compound, case, functional, remark, reaction barrier [eV]
"otherwise clean Si(001)-2×1, calculated in a cell of four dimers", "reaction Cl* + H* → HCl(g) (recombinative desorption) at the two atoms of one dimer (Si-Cl and Si-H), slab model with a 1.18 nm² lateral cell", rev-vdW-DF2//r²SCAN+rVV10, r2SCAN+rVV10 missed its lab check on barriers; no saddle was found, 2.66